| Compound | Symmetry | Functional | V/N [Å^3/atom] |
|---|---|---|---|
| TiNbAl6 | C2/m | PBEsol | 16 |
| Al2Ga2TeSeS2 | Cm | r2SCAN+D3(BJ) | 25 |